Simulation summary

crystal & symmetry & system & method & result \\
\hline
sillenite Bi$_{12}$O$_{20}$Si & - & - & DFT-r2SCAN & electrons per atom (filled shells, Bi 6s) 1.7; band centre from the valence band top (filled shells, Bi 6s) -8.16 eV; electrons per atom (filled shells, Bi 6p) 1.4; band centre from the valence band top (filled shells, Bi 6p) -3.26 eV; electrons per atom (filled shells, Si 3p) 0.9; band centre from the valence band top (filled shells, Si 3p) -3.58 eV \\
AuPd & C2/m & - & DFT-r2SCAN & interband ε2 (0.5 eV) 45; interband ε2 (0.75 eV) 39; interband ε2 (1 eV) 37; interband ε2 (1.25 eV) 31; interband ε2 (1.5 eV) 24; interband ε2 (2 eV) 17 \\
HoOs$_2$Si$_2$ & I4/mmm & - & DFT-r2SCAN & states at the Fermi level per eV per atom of its element (Ho 5d) 0.56; states at the Fermi level per eV per atom of its element (Os 5d) 0.70; states at the Fermi level per eV per atom of its element (Si 3p) 0.14 \\
CrO$_8$Pa$_2$Zn & C2/m & - & DFT-HSE06 & calculated band gap 2.2 eV \\
MnO$_{24}$P$_6$Ti$_3$V$_2$ & R3 & - & DFT-HSE06 & sizes of the largest moments within atomic spheres (Mn) 4.14 μB; sizes of the largest moments within atomic spheres (V) 2.33 μB \\
Be$_2$CuGaSe$_4$ & I$\bar{4}$2m & - & DFT-r2SCAN & electron density of states mass 0.49 m_e; effective density of conduction states at 300 K 8.6e+18 per cm³; distance to the next conduction band 0.32 eV; hole mass 0.71 m_e; hole density of states mass 1.7 m_e; effective density of valence states at 300 K 5.4e+19 per cm³ \\
Li3CeSb2 & P-3m1 & - & DFT-r2SCAN & sizes of spin moments (with spin-orbit coupling, Ce) 1.05 μB \\
C14H18N2O5Zn & C2/c & - & r2SCAN+rVV10 & field gradient Vzz (N) -7.93 ×10²¹ V/m²; field gradient's asymmetry (N) 0.05; quadrupole coupling size (N) 3.92 MHz; highest NQR line (N) 2.99 MHz; field gradient Vzz (Zn) 2.79 ×10²¹ V/m²; field gradient's asymmetry (Zn) 0.04 \\
N$_3$TiZr$_2$ & I4/mmm & - & DFT-r2SCAN & volume 11 Å³ per atom \\
Cs$_2$O$_3$Sn$_2$ & Pnma & - & DFT-HSE06 & calculated band gap 3.4 eV \\
GeS$_2$SiZr$_2$ & P$\bar{4}$m2 & - & DFT-r2SCAN & shear modulus 90.2 GPa; Young's modulus 220 GPa; Poisson ratio 0.22; density 5.51 g/cm³; hydrostatic bulk modulus 131 GPa; universal anisotropy index 0.11 \\
F$_7$NbRb$_3$ & Cm & - & DFT-r2SCAN & calculated least direct gap 0.60 eV \\
Fr$_2$MnS$_4$Ti & Fddd & - & r2SCAN+rVV10 & net moment 0.0 μB per atom \\
Ag$_3$Ba$_2$Bi$_4$Sn & P$\bar{4}$m2 & 119Sn Mössbauer resonance & r2SCAN+rVV10 & isomer shift against CaSnO3 or SnO2 (Sn) 2.65 mm/s; quadrupole splitting (Sn) 1.44 mm/s; field gradient Vzz (Sn) -17.3 ×10²¹ V/m²; field gradient's asymmetry (Sn) 0.00 \\
ordered Zr$_{0.8}$Ti$_{0.2}$N & I4/m & - & DFT-r2SCAN & electrons per atom (filled shells, Zr 4d) 2.4; band centre from the Fermi level (filled shells, Zr 4d) -4.41 eV; electrons per atom (filled shells, Ti 3d) 2.5; band centre from the Fermi level (filled shells, Ti 3d) -3.24 eV; electrons per atom (filled shells, N 2p) 4.2; band centre from the Fermi level (filled shells, N 2p) -5.30 eV \\
C$_{30}$H$_{37}$NO$_6$ & P1 & - & r2SCAN+SOC & valence spin splitting 0.00 meV; conduction spin splitting 0.00 meV \\
Al$_2$La$_3$Sn$_4$ & C2/m & - & DFT-r2SCAN & volume 28 Å³ per atom \\
Cl$_5$NaRu & C2/c & - & r2SCAN+rVV10 & electron density of states mass 16 m_e; effective density of conduction states at 300 K 1.6e+21 per cm³; distance to the next conduction band of its spin 0.00 eV; hole mass 6.0 m_e; hole density of states mass 7.1 m_e; effective density of valence states at 300 K 4.8e+20 per cm³ \\
graftonite Fe$_3$O$_8$P$_2$ & P2$_1$/c & - & r2SCAN+U & distance to the next valence band of its spin 0.00 eV; distance to the valence top of the other spin 0.06 eV \\
B$_4$BaRu$_4$ & P4$_2$/n & - & DFT-r2SCAN & plasma frequency 2.20 eV; rms Fermi velocity 1.85 ×10⁵ m/s; resistivity times mean free path 21.0 ×10⁻¹⁶ Ω m²; lowest plasma frequency 2.04 eV; highest plasma frequency 2.49 eV; resistivity times mean free path along best axis 16.9 ×10⁻¹⁶ Ω m² \\
Rb$_2$S$_2$SeZr & Cmcm & - & r2SCAN+SOC & valence spin splitting 0.00 meV; valence spin splitting coefficient α 0.00 eV Å; conduction spin splitting 0.00 meV; conduction spin splitting coefficient α 0.00 eV Å \\
Si$_2$SrZn$_2$ & P2$_1$/m & - & DFT-r2SCAN & interband ε2 (0.5 eV) 43; interband ε2 (0.75 eV) 34; interband ε2 (1 eV) 22; interband ε2 (1.25 eV) 13; interband ε2 (1.5 eV) 14; interband ε2 (2 eV) 19 \\
Cs3WCl7 & P4/mbm & - & r2SCAN+U+rVV10 & mean electron mass 3.60 electron masses \\
AgSi$_2$Y$_5$ & I4/mcm & - & DFT-r2SCAN & reflectance (450 nm) 38 %; reflectance (550 nm) 47 %; reflectance (633 nm) 50 %; reflectance (650 nm) 52 % \\